- Pd$_3$Na$_2$Se$_4$ (Fmmm, orthorhombic): DFT-r2SCAN formation energy per atom -0.66 eV atom⁻¹
- SC16 GaAs (Pa-3, cubic), ε_[001] = +3%, uniaxial: DFT-r2SCAN ΔE vs. the undeformed cell 6.875 meV per atom, longitudinal stress in uniaxial tension (+) or compression (−) 3.519 GPa